Computed values

| Compound | Symmetry | Functional | ρ [g/cc] | E<sub>hull</sub> (compound itself excluded from the hull) [meV per atom] | Atomization energy per atom [eV/atom] | expt. |
|---|---|---|---|---|---|---|
| La2Zn2O5 | C2/c | r2SCAN | 6.29 | 86 | 5.47 | - |
| 15R-ZnS | R3m | r2SCAN | 4.13 | -598 | 3.18 | ZnS (zincblende, F-43m): cohesive energy = 3.11 eV per atom; ZnS (β, hexagonal 6mm, P63mc): density = 4.1 g/cm³ (single crystal) |
| tetragonal ZrOS | #129 | r2SCAN | 5.60 | 29 | 6.58 | ZrOS (cubic, P213): density = 4.87 g/cm³ |
| chalcopyrite LiGaTe<sub>2</sub> | - | r2SCAN | 4.59 | -30 | 2.98 | - |